Simulation summary

Task: estimate the PBEsol result for Sc3GaO (Pm-3m).
Answer: wavenumber of the lowest-lying optical phonon at the Brillouin zone centre (negative if imaginary) 148.4 cm⁻¹

Q: What does rVV10 give for trigonal HfZrPtS6 (P3m1)?
A: The wavenumber of the lowest-lying optical phonon at the Brillouin zone centre (negative if imaginary) is 23.22 cm⁻¹.

Task: estimate the r2SCAN result for YPd2Al3 (P6/mmm) (+3% biaxial strain in the (10-10) plane).
Answer: wavenumber of the lowest-lying optical phonon at the Brillouin zone centre (negative if imaginary) 112.2 cm⁻¹

Q: What does HSE06 give for rhombohedral Ba2NiLi (R3m)?
A: The wavenumber of the lowest-lying optical phonon at the Brillouin zone centre (negative if imaginary) is 43.51 cm⁻¹.

Q: What does r²SCAN+D3(BJ) give for hexagonal GaBNAs (P-6m2)?
A: The wavenumber of the lowest-lying optical phonon at the Brillouin zone centre (negative if imaginary) is 22.22 cm⁻¹.

Task: estimate the HSE03 result for tetragonal Sn2CuIn (P4/mmm).
Answer: wavenumber of the lowest-lying optical phonon at the Brillouin zone centre (negative if imaginary) -43.56 cm⁻¹

Task: estimate the r2SCAN result for hexagonal VN (P-62m).
Answer: wavenumber of the lowest-lying optical phonon at the Brillouin zone centre (negative if imaginary) 243.1 cm⁻¹

Task: estimate the r²SCAN+rVV10 result for hexagonal CdPbSSe (P-6m2) (using the MgPbSSe cell parameters).
Answer: wavenumber of the lowest-lying optical phonon at the Brillouin zone centre (negative if imaginary) 36.62 cm⁻¹